Simulation summary

r²SCAN run on Sr2NiPtZn6 (Fm-3m) finished: plasma energy = 3.60 eV, rms band velocity at the Fermi level = 5.86 ×10⁵ m/s, ρλ = 24.2 ×10⁻¹⁶ Ω m²
r²SCAN run on W6Mo5Cr (P-1) finished: plasma energy = 6.79 eV, rms band velocity at the Fermi level = 7.45 ×10⁵ m/s, ρλ = 8.47 ×10⁻¹⁶ Ω m², lowest Drude plasma frequency = 6.46 eV, ħω_p (max) = 7.01 eV, product of resistivity and electron mean free path along the most favourable axis = 7.86 ×10⁻¹⁶ Ω m²
r²SCAN run on Ba2InGa (Amm2) finished: plasma energy = 1.63 eV, rms band velocity at the Fermi level = 2.17 ×10⁵ m/s, ρλ = 43.2 ×10⁻¹⁶ Ω m², lowest Drude plasma frequency = 1.27 eV, ħω_p (max) = 1.98 eV, product of resistivity and electron mean free path along the most favourable axis = 30.7 ×10⁻¹⁶ Ω m²
r²SCAN run on Sr2Cu2Ga3 (C2/m) finished: plasma energy = 4.31 eV, rms band velocity at the Fermi level = 6.23 ×10⁵ m/s, ρλ = 18.1 ×10⁻¹⁶ Ω m², lowest Drude plasma frequency = 3.56 eV, ħω_p (max) = 4.89 eV, product of resistivity and electron mean free path along the most favourable axis = 14.6 ×10⁻¹⁶ Ω m²
r²SCAN run on Mg8Sn2Bi (C2/m) finished: plasma energy = 4.57 eV, rms band velocity at the Fermi level = 8.07 ×10⁵ m/s, ρλ = 20.2 ×10⁻¹⁶ Ω m², lowest Drude plasma frequency = 4.06 eV, ħω_p (max) = 4.99 eV, product of resistivity and electron mean free path along the most favourable axis = 17.1 ×10⁻¹⁶ Ω m²
r²SCAN run on Ca8Ag2In (Cm) finished: plasma energy = 2.30 eV, rms band velocity at the Fermi level = 2.82 ×10⁵ m/s, ρλ = 28.4 ×10⁻¹⁶ Ω m², lowest Drude plasma frequency = 1.97 eV, ħω_p (max) = 2.53 eV, product of resistivity and electron mean free path along the most favourable axis = 24.3 ×10⁻¹⁶ Ω m²
r²SCAN run on Sc2CuZn3 (Pmm2) finished: plasma energy = 4.59 eV, rms band velocity at the Fermi level = 5.17 ×10⁵ m/s, ρλ = 13.0 ×10⁻¹⁶ Ω m², lowest Drude plasma frequency = 3.54 eV, ħω_p (max) = 6.11 eV, product of resistivity and electron mean free path along the most favourable axis = 7.89 ×10⁻¹⁶ Ω m²
r²SCAN run on Ru2Al3 (I4/mmm) finished: plasma energy = 4.40 eV, rms band velocity at the Fermi level = 6.54 ×10⁵ m/s, ρλ = 16.9 ×10⁻¹⁶ Ω m², lowest Drude plasma frequency = 3.05 eV, ħω_p (max) = 4.94 eV, product of resistivity and electron mean free path along the most favourable axis = 13.8 ×10⁻¹⁶ Ω m²
r²SCAN run on YPd2Al9 (I41/amd) finished: plasma energy = 3.45 eV, rms band velocity at the Fermi level = 4.41 ×10⁵ m/s, ρλ = 19.8 ×10⁻¹⁶ Ω m², lowest Drude plasma frequency = 3.06 eV, ħω_p (max) = 4.13 eV, product of resistivity and electron mean free path along the most favourable axis = 15.7 ×10⁻¹⁶ Ω m²
r²SCAN run on VGe (P213) finished: plasma energy = 3.42 eV, rms band velocity at the Fermi level = 3.68 ×10⁵ m/s, ρλ = 15.9 ×10⁻¹⁶ Ω m²
r²SCAN run on LaNi5Si3 (Cmcm) finished: plasma energy = 2.68 eV, rms band velocity at the Fermi level = 3.03 ×10⁵ m/s, ρλ = 22.5 ×10⁻¹⁶ Ω m², lowest Drude plasma frequency = 2.35 eV, ħω_p (max) = 3.07 eV, product of resistivity and electron mean free path along the most favourable axis = 17.3 ×10⁻¹⁶ Ω m²
r²SCAN run on HfRuIr2 (P4/mmm) finished: plasma energy = 6.72 eV, rms band velocity at the Fermi level = 5.13 ×10⁵ m/s, ρλ = 6.19 ×10⁻¹⁶ Ω m², lowest Drude plasma frequency = 6.66 eV, ħω_p (max) = 6.75 eV, product of resistivity and electron mean free path along the most favourable axis = 6.08 ×10⁻¹⁶ Ω m²